{"compound": "clean, 2×1-reconstructed (001) face of silicon", "system": "band of the Sb-H stretch of SbH2 bonded to Si (the higher in wavenumber of 2 such; one mode per cell) at the reacting site after the step SbH3(g) → SbH2* + H* (at the two atoms of one dimer (bare Si and bare Si)), 2.4 nm² surface cell", "method": "PBEsol", "remark": "not checked against measurements; the product may have lower forms", "infrared intensity per cell for polarization perpendicular to the surface [km/mol]": 2.9}
{"compound": "α-cristobalite SiO2(101) with 4.9 single silanols per nm²", "system": "band of the bend of OH bonded to Si (one mode per cell) at the reacting site after the step O-H* + Hf(NEtMe)4 → O-Hf(NEtMe)3* + HNEtMe, 1.6 nm² cell", "method": "r²SCAN+rVV10", "remark": "not checked against measurements; the product may have lower forms", "infrared intensity per cell for polarization perpendicular to the surface [km/mol]": 29}